Computed values

Within HSE06 hybrid DFT, polar orthorhombic (Pca2_1) HfO₂, Al on 6.25% of cation sites, compensating O vacancies on 1.56% of O sites, uncompensated O vacancies on 3.12% of O sites (fully relaxed, one Hf₃₀Al₂O₆₁ special quasirandom structure (SQS), single-domain, x_1 along the long axis and x_3 along P, with P referenced to fluorite) (remark: not checked against measurements) is found to have a piezoelectric coefficient e33 of -1.05 C/m2, a piezoelectric coefficient e31 of -1.28 C/m2, a piezoelectric coefficient e32 of -1.00 C/m2, a piezoelectric coefficient e15 of -0.20 C/m2 and a piezoelectric coefficient e24 of 0.78 C/m2.
Within DFT (PBEsol), wurtzite AlN with Ca on 8.33% of the cation sites and Ti on 8.33% of the cation sites ((0001) film at +3% biaxial strain, one quasi-random Al40Ca4Ti4N48 cell, single domain) (remark: not checked against measurements) is found to have a piezoelectric coefficient e33 of 2.67 C/m2, a piezoelectric coefficient e31 of -0.47 C/m2, a piezoelectric coefficient e15 of -0.14 C/m2 and a clamped-film piezoelectric coefficient e31,f of -2.02 C/m2.